Simulation summary

## Sr3IrGa3 (C2/m)
r2SCAN meta-GGA results
iridium 5d occupation number per atom: 8.3
normalized first moment of the occupied Ir 5d projected density of states about EF: -2.35 eV
gallium 4s occupation number per atom: 1.4
normalized first moment of the occupied Ga 4s projected density of states about EF: -6.08 eV
gallium 4p occupation number per atom: 2.6
normalized first moment of the occupied Ga 4p projected density of states about EF: -1.88 eV

## Mo2Pd5Pt5 (C2/m)
r2SCAN meta-GGA results
free-carrier plasma energy without interband screening: 2.74 eV
smallest eigenvalue of the unscreened plasma frequency tensor: 2.47 eV
plasmonic quality factor −ε1/ε2 at 633 nm: 0.30
solar absorptivity of the opaque material: 29 %
light transmittance τv of a 10 nm layer: 9 %
spectral width of the hyperbolic regime: 0.00 eV

## TiTa5W2 (I4/mmm)
r2SCAN meta-GGA results
formation energy per atom: -0.02 eV per atom

## YPd6Zn (P4/mmm)
r2SCAN meta-GGA results
reflectance at 450 nm: 57 %
reflectance at 550 nm: 52 %
reflectance at 633 nm: 47 %
reflectance at 650 nm: 48 %

## Sc2Pt2In (Immm)
r2SCAN meta-GGA results
mean Bader charge on scandium atoms: 1.63 e
mean Bader charge on platinum atoms: -1.68 e
mean Bader charge on indium atoms: 0.11 e

## ordered Sr0.25Ca0.75Si (Pmm2)
r2SCAN meta-GGA results
imaginary dielectric function ε2 (interband only) at 0.5 eV: 8.1
imaginary dielectric function ε2 (interband only) at 0.75 eV: 7.4
imaginary dielectric function ε2 (interband only) at 1 eV: 9.5
imaginary dielectric function ε2 (interband only) at 1.25 eV: 8.3
imaginary dielectric function ε2 (interband only) at 1.5 eV: 5.9
imaginary dielectric function ε2 (interband only) at 2 eV: 8.0

## InSnTe (R-3m)
r²SCAN + spin-orbit coupling results
bandgap (r2SCAN, SOC included): 0.00 eV

## FeTiTe3 (P21/m)
r²SCAN+rVV10 results
tellurium 5p occupation number per atom: 4.4
band center ε_5p − E_VBM of occupied Te states: -2.88 eV

## Fe9Al15O32 (C2)
r²SCAN+U results
stiffness matrix element C46: 34.7 GPa

## LuSn2 (Cmcm)
r2SCAN meta-GGA results
imaginary dielectric function ε2 (interband only) at 3 eV: 15
imaginary dielectric function ε2 (interband only) at 5 eV: 7.9

## ScMgCu2 (P4/mmm)
r2SCAN meta-GGA results
wavelength of the dip in reflectivity: 420 nm
minimum reflectance of the dip: 39 %

## Tl4Y3BiS8 (R-3m)
r²SCAN + spin-orbit coupling results
SOC-induced valence-band spin splitting: 0.00 meV
VB spin-splitting coefficient α: 0.00 eV Å
conduction band spin-splitting energy: 0.00 meV
k-linear conduction-band spin-splitting coefficient: 0.00 eV Å

## Hf2PdGe2 (C2/m)
r2SCAN meta-GGA results
mean Bader charge on hafnium atoms: 1.47 e
mean Bader charge on palladium atoms: -0.95 e
mean Bader charge on germanium atoms: -1.00 e

## CoPtF6 (R-3)
r²SCAN+U results
average Bader volume of Co: 8.9 Å3
average Bader volume of Pt: 12.2 Å3
average Bader volume of F: 12.9 Å3

## Ba2NpTaO6 (C2/m)
r²SCAN+U results
formation energy per atom: -3.37 eV per atom

## W2Rh3Ir3 (P-6m2)
r2SCAN meta-GGA results
mean Bader charge on tungsten atoms: 1.24 e
mean Bader charge on rhodium atoms: -0.28 e
mean Bader charge on iridium atoms: -0.55 e

## MgScAlO4 (Imma)
HSE06 hybrid DFT results
calculated band gap: 5.58 eV

## Sc2HfZrN4 (P2/m)
r2SCAN meta-GGA results
reflectance at 450 nm: 6 %
reflectance at 550 nm: 71 %
reflectance at 633 nm: 87 %
reflectance at 650 nm: 88 %

## Zr3Ru4P4 (Immm)
r2SCAN meta-GGA results
reflectance at 450 nm: 49 %
reflectance at 550 nm: 48 %
reflectance at 633 nm: 51 %
reflectance at 650 nm: 52 %

## C24H20Cl2N4 (P-1)
r²SCAN+rVV10 results
minimum C–H interatomic distance: 1.08 Å
minimum C–N interatomic distance: 1.27 Å
minimum C–C interatomic distance: 1.37 Å
minimum C–Cl interatomic distance: 1.75 Å

## MgTi2CoIr2Ga2 (P-4m2)
r2SCAN meta-GGA results
average Bader volume of Mg: 5.2 Å3
average Bader volume of Ti: 9.8 Å3
average Bader volume of Co: 12.7 Å3
average Bader volume of Ir: 24.5 Å3
average Bader volume of Ga: 13.9 Å3

## Ag5SbTe4 (C2/m)
r²SCAN+rVV10 results
density of states at the Fermi energy including spin-orbit interaction: 0.07 per eV per atom

## Sc2Si (P-62m)
r2SCAN meta-GGA results
ρλ figure of merit along the worst transport axis: 71.4 ×10⁻¹⁶ Ω m²
transport spin polarization Pt: 56 %

## NaSr2AcS4 (P2/m)
r²SCAN+rVV10 results
volume: 27.1 Å³/atom